r2SCAN+rVV10 gives tetragonal MnGeN2 [P-4m2, #115] a calculated least direct gap of 1.85 eV. HSE06 predicts that tetragonal K2ZrWN4 [I-4, #82] has a calculated least direct gap of 3.55 eV. HSE06 predicts that rhombohedral BiAlO3 [R3c, #161] has a calculated least direct gap of 4.14 eV. HSE06 gives Tl2Hg3O4 [C2/c] a calculated least direct gap of 1.81 eV.